Calculated properties

## 3C-SiC, Be_Si, in the q = -2 charge state
hybrid DFT (HSE06) results
on-site force constant of Be (in any direction): 10.9 eV/Å²

## Si, Be_Si, in the q = -2 charge state
DFT (PBEsol) results
on-site force constant of Be (in any direction): 9.8 eV/Å²

## aluminum arsenide AlAs, Be_Al, in the q = -1 charge state
hybrid DFT (HSE06) results
on-site force constant of Be (in any direction): 6.8 eV/Å²

## zinc indium gallium oxide ZnInGaO4 (R3m), Be_Ga, modeled as ordered, charge state q = -1
DFT (r2SCAN) results
on-site force constant of Be (softest direction): 9.3 eV/Å²
on-site force constant of Be (intermediate direction): 9.3 eV/Å²
on-site force constant of Be (stiffest direction): 13.7 eV/Å²

## aluminum nitride AlN, Be_Al, in the q = -1 charge state
hybrid DFT (HSE06) results
on-site force constant of Be (softest direction): 9.7 eV/Å²
on-site force constant of Be (intermediate direction): 9.7 eV/Å²
on-site force constant of Be (stiffest direction): 9.9 eV/Å²

## zinc-blende AlP, Be_Al, in the q = -1 charge state
DFT (PBEsol) results
on-site force constant of Be (in any direction): 7.4 eV/Å²